crystal; symmetry; case; theory; remark; result
hexagonal Mg3BN3; -; magnesium-site tantalum (3-fold site), 1 out of 24; DFT (PBEsol); doubtful: the moment doesn't fit the electron count, so bands are partly filled on this k-mesh; "net spin magnetization integrated over the cell 1.25 μ_B; largest atomic spin magnetic moment 0.404 μ_B"
monoclinic HfMo2O8; C2/c; oxygen-site phosphorus (3-fold site), 1 out of 32; DFT (r2SCAN); -; "net spin magnetization integrated over the cell 1 μ_B; largest atomic spin magnetic moment 0.446 μ_B"
Li2MnSnSe4; I-4; neutral interstitial selenium, calculated in a cell of 32 atoms; r²SCAN+rVV10; -; "net spin magnetization integrated over the cell 0.000 μ_B; largest atomic spin magnetic moment 4.428 μ_B"
orthorhombic BaSi2; Pnma; barium-site titanium (9-fold site), 1 out of 8; AM05; -; "net spin magnetization integrated over the cell 2 μ_B; largest atomic spin magnetic moment 1.388 μ_B"
BaNi4O8; R-3m; nickel-site tungsten (site 1 of 2), 25% W-doped; DFT (r2SCAN); -; "net spin magnetization integrated over the cell 4 μ_B; largest atomic spin magnetic moment 1.147 μ_B"
CaLa2CrO6; R-3; N substituting for O, 1 in 18; hybrid DFT (HSE06); -; "net spin magnetization integrated over the cell 5 μ_B; largest atomic spin magnetic moment 1.782 μ_B"
Zr2TiGeO8; C222; neutral interstitial titanium, calculated in a cell of 48 atoms; DFT (PBEsol); -; "net spin magnetization integrated over the cell 2 μ_B; largest atomic spin magnetic moment 0.359 μ_B"
AgC4N3; Ima2; carbon-site arsenic (site 3 of 3), 1 out of 32; r²SCAN+D3(BJ); -; "net spin magnetization integrated over the cell 1 μ_B; largest atomic spin magnetic moment 0.369 μ_B"
Ti2GaN MAX phase; -; gallium-site iron, 1 out of 8; N12; doubtful; net spin magnetization integrated over the cell 1.239 μ_B
In7Te10; R32; indium-site nickel (site 1 of 3), 1 out of 14; DFT (r2SCAN); doubtful: the moment doesn't fit the electron count, so bands are partly filled on this k-mesh; "net spin magnetization integrated over the cell 1.5 μ_B; largest atomic spin magnetic moment 0.883 μ_B"
β-V2O5; P21/m; Ir substituting for V (4-fold site), 1 in 8; r²SCAN+rVV10; -; "net spin magnetization integrated over the cell 2 μ_B; largest atomic spin magnetic moment 0.778 μ_B"
MgBrAt; C2/m; magnesium-site sodium, 1 out of 12; r²SCAN+D4; doubtful; "net spin magnetization integrated over the cell 0.328 μ_B; largest atomic spin magnetic moment 0.082 μ_B"